DFT results

single Mn adatom at a close-packed step of Pt(100) by RPBE (remark: the same calculation in r2SCAN+rVV10 missed its lab check on barriers) -> upper-terrace diffusion barrier (hopping) 0.813 eV, hopping activation energy along the base of the step 0.547 eV, descent saddle-point energy for the hop mechanism, relative to the upper-edge adsorption site 0.865 eV, Ehrlich-Schwoebel (ES) barrier, hopping mechanism, as descent saddle minus terrace saddle 0.178 eV, exchange barrier for interlayer transport down the step, measured from the upper-edge site 0.670 eV, ESB for descent by exchange (descent transition state relative to terrace transition state) -0.018 eV
single Zn adatom at a close-packed step of Rh(100) by PBEsol (remark: the same calculation in r2SCAN+rVV10 missed its lab check on barriers) -> upper-terrace diffusion barrier (hopping) 0.667 eV, hopping activation energy along the base of the step 0.497 eV, descent saddle-point energy for the hop mechanism, relative to the upper-edge adsorption site 0.875 eV, Ehrlich-Schwoebel (ES) barrier, hopping mechanism, as descent saddle minus terrace saddle 0.268 eV, exchange barrier for interlayer transport down the step, measured from the upper-edge site 1.476 eV, ESB for descent by exchange (descent transition state relative to terrace transition state) 0.869 eV
lone Bi adatom on stepped Ir(111) at the B step (triangular microfacet) by r²SCAN+rVV10 (remark: this method missed its lab check on barriers; the program warned about an electronic state) -> upper-terrace diffusion barrier (hopping) 0.270 eV, descent saddle-point energy for the hop mechanism, relative to the upper-edge adsorption site 0.606 eV, Ehrlich-Schwoebel (ES) barrier, hopping mechanism, as descent saddle minus terrace saddle 0.191 eV